DFT results

compound  space group  case  theory  remark  ⁷⁵As isotropic hfcc [MHz]  b(⁷⁵As) (anisotropic hf term, A∥ = a + 2b) [MHz]
zinc-blende GaAs  F-43m  O on As's site, charge 0, spin 1/2, about C3v symmetry, nucleus: As with 4 Ga at 2.44 to 2.46 Å, 2.46 Å from the atom with the most spin, mean of 3 alike  DD-PBE0 on HSE06 geometries  this charge is never the stable one; the isotropic part lacks core polarization  72.3  14.0